MoPt2-type VNi2(001) surface, 7.5 Å film / DFT-PBE (remark: doubtful: it includes the strain energy of another functional's geometry) / surface energy 2.67 J/m^2
orthorhombic ZrGa2(010) surface (#65), 13.0 Å film / vdW-DF-C09 (remark: doubtful: it includes the strain energy of another functional's geometry) / surface energy 1.57 J/m^2
trigonal palladium ditelluride(11-20) surface (#164), 8.1 Å film / DFT-PBEsol / surface energy 0.75 J/m^2
orthorhombic RuNiSnSi(100) surface (#31), 7.4 Å film / DFT-r2SCAN / surface energy 1.79 J/m^2
orthorhombic NbPt2(010) surface (#71), 4.0 Å film / DFT-PBEsol (remark: doubtful: it includes the strain energy of another functional's geometry) / surface energy 3.17 J/m^2
Ni2GeSi (Pmc21), (010) surface, 5.6 Å film / PET-OMat-S (machine-learned potential) / surface energy 1.79 J/m^2
α-iron(001) surface, 4.3 Å film / DFT-r2SCAN (remark: doubtful: it includes the strain energy of another functional's geometry) / surface energy 2.49 J/m^2; vs experiment: Fe (Im-3m): mean surface energy 1.95 J/m² (in ultra high vacuum or helium)
baddeleyite-type NbNO(010) surface (#14), 5.0 Å film / SevenNet-l3i5 (machine-learned potential) / surface energy 2.06 J/m^2
orthorhombic Hf2CN(010) surface (#59), 6.8 Å film / MACE-MPA-0 (machine-learned potential) / surface energy 1.80 J/m^2
rhombohedral PbSnSTe(11-20) surface (#160), 4.4 Å film / PET-OMat-S (machine-learned potential) / surface energy 0.13 J/m^2
orthorhombic Cd2ZnTe3(010) surface (#44), 20.2 Å film / DFT-PBEsol / surface energy 0.28 J/m^2
trigonal InGaP2(11-20) surface (#156), 4.0 Å film / PET-OMat-S (machine-learned potential) / surface energy 0.45 J/m^2
tetragonal TiWTe8(100) surface (#89), 19.3 Å film / DFT-PBE (remark: doubtful: it includes the strain energy of another functional's geometry) / surface energy 0.08 J/m^2
CoNiSi2 (Pmm2), (110) surface, 6.6 Å film / DFT (LDA) (remark: doubtful: it includes the strain energy of another functional's geometry) / surface energy 1.62 J/m^2
tetragonal Cu4TiS4(001) surface (#121), 10.5 Å film / MACE-MPA-0 (machine-learned potential) / surface energy 0.29 J/m^2
orthorhombic In3NAs2(100) surface (#44), 6.0 Å film / WC / surface energy 0.67 J/m^2
Ga2PAs (P3m1), (11-20) surface, 5.9 Å film / SevenNet-l3i5 (machine-learned potential) / surface energy 0.60 J/m^2
rhombohedral Sn4As3(10-11) surface (#166), 7.0 Å film / PBE+D3(BJ) / surface energy 0.71 J/m^2
orthorhombic bismuth phosphate(100) surface (#63), 10.5 Å film / MACE-MPA-0 (machine-learned potential) / surface energy 0.43 J/m^2
orthorhombic Pb3GeSn2(010) surface (#44), 7.0 Å film / PBEsol+D3(BJ) (remark: doubtful: it includes the strain energy of another functional's geometry) / surface energy 0.70 J/m^2
orthorhombic W2MoGe2Si4(100) surface (#42), 9.2 Å film / DFT-r2SCAN / surface energy 2.15 J/m^2
monoclinic Ge2BiSbTe5(010) surface (#8), 12.3 Å film / PET-OMat-S (machine-learned potential) / surface energy 0.06 J/m^2
ordoñezite (zinc antimonate), (100)-oriented surface, 7.0 Å film / DFT-PBEsol / surface energy 1.15 J/m^2
rhombohedral nickel subsulfide(0001) surface, 4.7 Å film / DFT-PBE / surface energy 1.40 J/m^2